Computed values

## Ni2In-type Zr2Al
r2SCAN meta-GGA results
g(EF): 0.84 per eV per atom